When trigonal Sn2ZrS3Te3 (No. 156) is calculated with r2SCAN+rVV10, the lattice parameter a is 3.863 Å, the lattice constant c is 19.15 Å, the D_calc is 5.419 g/cm^3 and the mean nearest-neighbor separation is 2.738 Å.
When RbBrCl2 (R-3m) is calculated with PET-OMAD-S (machine-learned potential), the C44 is 4.63 GPa, the Poisson's ratio (Voigt–Reuss–Hill average) is 0.317, the longitudinal sound velocity vl (polycrystalline) is 2.376 km/s, the aggregate shear-wave velocity VS is 1.231 km/s and the Debye temperature (elastic) is 132.2 K.
When rhombohedral Ca2Rh3Pt (No. 166) (at 2.5 GPa) is calculated with TPSS, the N(E) within ~0.2 eV of EF is 0.761 states/eV per atom.
We ran PBEsol on tetragonal Mn2RuZnC (No. 123) (remark: not the ground state) and found that its bulk modulus B is 211 GPa.
We ran PBEsol on ZnGa2O4 spinel (+0.8% uniaxial strain along [001]) and found that its volume per atom is 10.4 Å³/atom.
When tetragonal PdNiAu6 (No. 139) (+2% biaxial strain in the (001) plane) is calculated with LDA, the N(E) within ~0.2 eV of EF is 0.451 states/eV per atom.
We ran vdW-DF-cx on tetragonal Sr2FeTaO6 (No. 123) (+2% biaxial strain in the (001) plane) and found that its net spin moment is 0.36 Bohr magnetons per atom.
When monoclinic HfTi2PdNi3As4 (No. 6) is calculated with PBEsol, the N(E) within ~0.4 eV of EF is 0.401 states/eV per atom, the shear modulus (VRH average) is 68.09 GPa, the E_VRH is 177.8 GPa, the Poisson's ratio (Voigt–Reuss–Hill average) is 0.306, the longitudinal sound velocity vl (polycrystalline) is 5.351 km/s and the aggregate shear-wave velocity VS is 2.831 km/s.